First-principles data

compound	space group	case	theory	remark	result
Ge1 Si3	P3m1	(0001) plane strained biaxially by -1.2%	PBE	-	theoretical direct gap Eg,dir 0.664 eV
Ag1 F4 Sb1	R3̄m	-	SevenNet-0 (machine-learned potential)	-	Voigt–Reuss–Hill shear modulus 17.69 GPa; E_Hill 48.58 GPa; elastic constant C11 103.1 GPa; elastic constant C12 63.83 GPa; elastic constant C13 45.33 GPa; elastic constant C33 75.52 GPa
rock-salt AgCl	Fm-3m	+3% biaxial strain in the (110) plane	PBE	-	energy relative to the unstrained structure 3.883 meV/atom; mean in-plane stress σ∥ (positive = tensile) 1.009 GPa
Fe5 Mn1 O8	F4̄3m	-	SevenNet-l3i5 (machine-learned potential)	without LO-TO splitting	maximum zone-center phonon frequency (no LO-TO splitting) 626 cm-1
Al1 As6 Ga5	P3m1	-	PET-OMat-S (machine-learned potential)	-	elastic constant C44 34.84 GPa; Hill-averaged Poisson ratio 0.235; theoretical Vickers hardness (Hv, empirical model) 5.876 GPa; longitudinal sound velocity vl (polycrystalline) 4.835 km s⁻¹; S-wave velocity of the polycrystalline material 2.846 km s⁻¹; θD from elastic constants 326.6 K
Cd1 S1 Se1 Zn1	Pmm2	-	LDA	-	Voigt–Reuss–Hill shear modulus 23.58 GPa; E_Hill 63.55 GPa; Hill-averaged Poisson ratio 0.348; longitudinal sound velocity vl (polycrystalline) 4.381 km s⁻¹; S-wave velocity of the polycrystalline material 2.116 km s⁻¹
Hf1 Pt1 Si2	Pmn2₁	-	WC	doubtful: it includes the strain energy of another functional's geometry	formation energy per atom -0.68 eV per atom
Bi1 Na1 Se2	R3̄m	-	PBE+D3(BJ)	-	Voigt–Reuss–Hill shear modulus 24.23 GPa; E_Hill 60.50 GPa; elastic constant C11 81.68 GPa; elastic constant C12 23.19 GPa; elastic constant C13 25.98 GPa